{"formula": "free-standing (011) slab of polar orthorhombic (Pca21) Hf0.5Zr0.5O2 with 8 cation layers", "case": "polar axis c, Hf and Zr in alternate planes, with 1 HCl taken up on each face per 37 Å² cell", "xc": "r²SCAN+rVV10", "remark": "not checked against measurements; it may have no barrier to the lower form; only metastable", "average bond length of Cl bonded to 1 cation at the positive polar face [Å]": 2.41, "average net Bader charge of chlorine bonded to 1 cation(s) at the positively polarized face [e]": -0.68, "mean distance from OH to its 2 neighboring cations at the surface with positive polarization charge [Å]": 2.20, "average net Bader charge of 2-fold cation-coordinated OH at the positive polar surface [e]": -0.71}
{"formula": "cubic Y2O3", "sg": "Ia-3", "case": "S migration by the interstitial mechanism, path: the lowest for long-range travel, charge +2", "xc": "DFT-PBEsol", "remark": "not checked against measurements", "diffusion barrier [eV]": 1.18, "activation volume for migration (positive when the barrier increases with pressure) [Å³]": -1.2, "lowest slope of migration energy vs. tensile biaxial strain in the (001) plane among hop orientations [meV/%]": -58, "biaxial strain sensitivity of the activation energy for migration, (001) plane, tension positive, signed maximum over orientations [meV/%]": 108, "smallest signed change in migration barrier per unit tensile strain over all orientations, uniaxial stress along [110] [meV/%]": -96, "max. dE_m/dε over orientations (uniaxial stress ∥ [110], tensile ε > 0) [meV/%]": 79}
{"formula": "amorphous InGaZnO4 slab bearing 6.9 OH per square nanometer of surface", "case": "band of the O-H stretch of OH bonded to two Zn (one mode per cell) at the reacting site after the step O-H* + O-SiH2(NEt2)* → (O)2SiH2* + HNEt2 (earlier: SiH2(NEt2)2 binds at O-H and loses NEt2 as HNEt2), 1.2 nm² cell", "xc": "DFT-PBEsol", "remark": "such values missed their lab check in r2SCAN+rVV10; one small patch, and a learned potential made the glass; the product may have lower forms", "harmonic vibrational wavenumber ν̃ [cm^-1]": 3647}
{"formula": "wurtzite CdSe (P6₃mc) containing 1.1×10²¹ cm⁻³ of In on the Cd site (6.25% substitution)", "case": "periodic array of neutral dopants, at the undoped r2SCAN+rVV10 lattice, no spin-orbit coupling", "xc": "LAK on r²SCAN geometries", "remark": "not checked against measurements; the Fermi level is uncertain", "Fermi energy E_F above the conduction-band minimum (CBM) [eV]": 1.299}
{"formula": "amorphous Hf2Si2O5N2", "case": "reaction Si-O + NH3 → Si-NH2 + H-O of one molecule with one Si-O bond, at one 1.6 Å bond picked as typical, with the attacked Si bonded to 2 O and 2 N, and the leaving O to 1 Si and 2 Hf at angles of 94° and 154° to the bond", "xc": "r²SCAN on r²SCAN+rVV10 geometries", "remark": "barely checked against measurements; a learned potential made the glass; other bonds change too; probably about 0.2 eV too low, to judge by coupled cluster on molecules; the search is unsure in glasses with a metal; the highest of 3 saddles; a higher saddle may lie on the way", "energy of the transition state with respect to the separated reactants (free molecule and glass) [eV]": 2.71}
{"formula": "clean Ge(100)-p(2×2) with buckled dimers", "case": "C atom (in C8H13Pt; bonded to H, 2 C and Pt; one of 4 alike) of reacted Pt(MeCp)Me3 (split into C8H13Pt (on Ge) and CH3 (on Ge)), coverage 0.78 per nm²", "xc": "r²SCAN ΔSCF on r²SCAN+rVV10 geometries", "remark": "its lab check passed, but had no case like this; other products may be lower", "C 1s binding energy (referenced to the vacuum level of the adsorbate-free surface, calibrated to one measured line) [eV]": 289.38}
{"formula": "bare Al(111) surface", "case": "surface Al atom (bonded to 6 Al, and to F of the adsorbate; 0.3 Å above the adsorbate-free surface's top heavy atom; one of 2 alike) beside the adsorbed product of the step WF6 → WF5* + F*, coverage 0.91 per nm²", "xc": "PBEsol ΔSCF on r²SCAN+rVV10 geometries", "remark": "its lab check passed, but had no case like this; the product may have lower forms", "Al 2p3/2 binding energy (referenced to the Fermi level, calibrated to one measured line) [eV]": 73.27, "E_B(Al 2p3/2) − E_B(substrate Al 2p3/2) [eV]": 0.63}
{"formula": "amorphous SiO2 slab bearing 4.1 OH per square nanometer of surface", "case": "band of the symmetric C-H stretch of CH2 bonded to C and N (one mode per cell) at the reacting site after the step (O)2Hf(NEtMe)2* + H2O → (O)2Hf(NEtMe)(OH)* + HNEtMe (earlier: Hf(NEtMe)4 binds at O-H and loses NEtMe as HNEtMe, then the grafted group loses NEtMe as HNEtMe to another O-H), 1.5 nm² cell", "xc": "DFT-PBEsol", "remark": "not checked against measurements; one small patch, and a learned potential made the glass; the product may have lower forms", "IR intensity per cell with the field normal to the surface [km/mol]": 8.2}
{"formula": "an Al vacancy near the interface of pseudomorphic Al0.5Ga0.5N on GaN(0001)", "case": "1.0 Å into the Al0.5Ga0.5N from interface 2, the N face, (000-1), of GaN against Al0.5Ga0.5N, at a site bonded to 4 N", "xc": "DFT-r2SCAN", "remark": "one site in one model; the defect moves or rebonds away from this site; a broken-symmetry spin state; the same calculation in HSE06 missed its lab check", "effective Hubbard correlation energy U of the defect at charge +1 [eV]": 0.25}
{"formula": "hydrogen interstitial near the heterointerface of an amorphous La2O3 film on amorphous HfO2", "case": "3.8 Å into the amorphous HfO2 from interface 1, bonded to 1 O at charge +1, bonded to 2 Hf + 2 La at charge -1", "xc": "DFT-HSE06", "remark": "one site in one model; a metastable level; its depth differs with its charge; this method missed its lab check; includes rebonding", "unrelaxed trap level (0 → -1, initial-state geometry) above the valence band top of amorphous La2O3 [eV]": 3.98, "reorganization energy in the final charge state, q = 0 → -1 [eV]": 2.92, "unrelaxed trap level (-1 → 0, initial-state geometry) above the valence band top of amorphous La2O3 [eV]": -0.07, "reorganization energy in the final charge state, q = -1 → 0 [eV]": 1.13, "ΔQ between the relaxed geometries of charge states 0 and -1 [amu^½ Å]": 20.8}
{"formula": "short-circuited TiN(111)/Al0.67Sc0.33N(0001)/TiN(111) capacitor with a wurtzite film and Ti-terminated electrodes", "case": "8 cation planes thick, ordered alloy with zigzag chains of the rarer cation, rock-salt TiN strained to fit the film, single domain, with 1/3 F added for each outermost cation at its top interface, polarized away from the top interface, at the interface that the polarization points away from", "xc": "r²SCAN+rVV10", "remark": "not checked against measurements; the electrode is strained by up to 5.6%; an interface reacted; the film reconstructed here", "z(outermost N) − z(outermost cations) in the film (z pointing outward) [Å]": 1.24}
{"formula": "hydrolysis of the Si–O bond in the SiO2 cluster model Si(OH)F2-OSiH3 by H2O in aqueous solution", "case": "6 further explicit waters, in pure water, associative path", "xc": "r²SCAN-D4/SMD//B3LYP-D4", "remark": "this method missed its lab check", "ΔG‡ at 25 °C (maximum rise in G from the reactants or any prior minimum) [kJ mol⁻¹]": 27.2, "log10 of the reaction rate per bond in 1/s from the Eyring equation for pure water at 25 °C": 8.0}
{"formula": "InF3 (01-12) surface", "case": "ligand transfer F* + SiCl(CH3)3 → Cl* + SiF(CH3)3, which hands Cl to a top In atom (originally bonded to 6 F), 1.17 nm² cell", "xc": "HSE06-D3(BJ)//r²SCAN+rVV10", "remark": "not checked against measurements", "energy of the most stable bound configuration located relative to reactants at infinite separation [eV]": -1.39, "reaction energy from the strongest-bound state located to the separated products [eV]": 0.65}
{"formula": "am-In2O3", "case": "O atom (bonded to 3 In at 2.12 to 2.16 Å), defect-free, quenched sample 7", "xc": "DFT-r2SCAN", "remark": "such values missed their lab check; a learned potential made the glass", "¹⁷O quadrupolar coupling constant C_Q [MHz]": 3.82, "η_Q": 0.58}
{"formula": "bare, unpassivated (100) MgO", "case": "C atom (in a molecule with no bond to the surface; bonded to 2 H and 2 C; one of 2 alike) of intact adsorbed Ru(EtCp)2, coverage 0.71 per nm²", "xc": "r²SCAN ΔSCF on r²SCAN+rVV10 geometries", "remark": "not checked against measurements", "core-level C 1s binding-energy shift (relative to C bonded to 2 H and 2 C in gaseous Ru(EtCp)2) [eV]": -0.57, "initial-state part of the C 1s shift (relative to C bonded to 2 H and 2 C in gaseous Ru(EtCp)2) [eV]": 0.13, "final-state (screening) part of the C 1s shift (relative to C bonded to 2 H and 2 C in gaseous Ru(EtCp)2) [eV]": -0.70}
{"formula": "hafnium(III) nitride", "sg": "Fm-3m, no. 225", "case": "Bi diffusing by the vacancy mechanism, on N's site, paired with a vacancy of N", "xc": "RPBE on r²SCAN geometries", "remark": "the same calculation in r2SCAN missed its lab check", "extrinsic diffusion activation energy (fixed vacancy concentration) [eV]": 2.43}
{"formula": "single Pt adatom on the uncovered wurtzite ZnO(10-10) surface", "xc": "transition-state theory on HSE06//r²SCAN+rVV10 with r²SCAN+rVV10's prefactor", "remark": "the same calculation in r2SCAN+rVV10 missed its lab check on barriers; the adatom is metastable, as it's lower once it enters or rearranges the surface", "hop frequency per pathway in the second easiest direction at 25 °C [s⁻¹]": 1.1e-13, "hop frequency per pathway in the second easiest direction at 100 °C [s⁻¹]": 1.4e-08, "hop frequency per pathway in the second easiest direction at 250 °C [s⁻¹]": 0.0087, "hop frequency per pathway in the second easiest direction at 400 °C [s⁻¹]": 14}
{"formula": "a-InZnO (In:Zn = 2:1)", "case": "O atom (neighbours In at 2.09 Å (which has 4 O), In at 2.15 Å (5 O), In at 2.20 Å (4 O); 2.6 Å from the defect) at an O vacancy with one H 2.6 Å away (charge 0; as H on metal; the missing O was bonded to 3 In and 1 Zn; the metals nearest to the vacant site are In at 1.8 Å, Zn at 1.9 Å, In at 2.2 Å, In at 2.7 Å and In at 3.4 Å)", "xc": "HSE06 on r²SCAN geometries", "remark": "not checked against measurements; a learned potential made the glass; the structure isn't a minimum in HSE06; it may ionize in a larger cell; this form is never the stable one in HSE06", "oxygen-17 isotropic hyperfine coupling (HFC) [MHz]": -35.1, "principal ¹⁷O hyperfine coupling constant of smallest magnitude [MHz]": -24.0, "principal ¹⁷O hyperfine coupling constant of intermediate magnitude [MHz]": -24.5, "largest-magnitude principal value of the ¹⁷O hyperfine tensor [MHz]": -56.7}
{"formula": "HfO2 (monoclinic, (001) orientation) on SiO2 (amorphous)", "case": "O atom (bonded to 1 Si at 1.59 Å and 1 Hf at 1.98 Å with an angle of 144°; 4.5 Å from the defect's centre; 1.3 Å into the amorphous SiO2 from the interface) at an O vacancy (charge 0; 0.6 Å into the amorphous SiO2 from the interface) in a stack", "xc": "DFT-HSE06", "remark": "one small model of the interface", "oxygen partial atomic charge (IAO scheme, ground state) [e]": -0.84}
{"formula": "tantalum(IV) carbide", "sg": "Fm-3m, no. 225", "case": "Ir diffusing by the vacancy mechanism, on Ta's site, paired with a vacancy of Ta", "xc": "DFT-r2SCAN", "remark": "not checked against measurements", "solute–vacancy binding energy (positive = attractive) [eV]": 0.40}
{"formula": "single Cr atom adsorbed on W(110)", "xc": "RPBE", "remark": "the same calculation in r2SCAN+rVV10 missed its lab check on barriers; functionals disagree on its spin", "hopping diffusion barrier E_hop along the lowest-barrier direction [eV]": 0.430}
{"formula": "a-InGaO (In:Ga = 1:2)", "case": "O atom (of a hydroxyl; neighbours Ga at 1.88 Å (which has 4 O), Ga at 1.91 Å (5 O); H at 0.984 Å; 0.98 Å from the defect) at interstitial H (charge +1; as a hydroxyl; nearest metals Ga at 2.6 Å, Ga at 2.6 Å, Ga at 2.7 Å, Ga at 3.1 Å and In at 3.3 Å)", "xc": "r²SCAN with half a core hole", "remark": "such values missed their lab check; a learned potential made the glass; includes a lasting rearrangement of the glass", "E_onset(with defect) − E_onset(without defect) for the same atom's O K-edge absorption [eV]": 1.96, "O K-edge XANES centroid shift (same atom, with defect minus without) [eV]": 1.46}
{"formula": "a-InZnO (In:Zn = 1:5)", "case": "Zn atom (with a share of the trapped electrons; neighbours O at 1.93, 2.00 and 2.05 Å; nearest metal Zn at 2.59 Å; 1.72 Å from the defect) at an O vacancy (charge 0; the missing O was bonded to 1 In and 3 Zn; nearest metals Zn at 1.7 Å, Zn at 1.7 Å, Zn at 1.7 Å, In at 2.5 Å and In at 3.4 Å)", "xc": "HSE06 on r²SCAN geometries", "remark": "such values missed their lab check; a learned potential made the glass", "⁶⁷Zn quadrupolar coupling constant C_Q [MHz]": 17.1, "η_Q": 0.67}
{"formula": "β-Ga2O3 (C2/m) with substitutional Mn_Ga at a concentration of 1.6×10²¹ cm⁻³ (4.17% of Ga sites)", "case": "periodic array of neutral dopants, site beside 6 O, at the undoped r2SCAN lattice, site symmetry m, no spin-orbit coupling", "xc": "HSE06 on r²SCAN geometries", "remark": "not checked against measurements; another form is close in energy, and other methods may prefer it", "⟨E⟩ − E_VBM of the lowest minority-spin Mn d conduction-band level [eV]": 5.93, "minimum energy of the lowest spin-minority Mn d level in the CB, measured from the valence band maximum [eV]": 5.79, "maximum energy of the lowest minority-spin Mn d-like conduction-band resonance above E_VBM [eV]": 6.07, "filling of the lowest minority-spin manganese d level in the conduction band [%]": 0.0, "percentage of the lowest minority-spin Mn d level in the conduction band residing on Mn [%]": 89}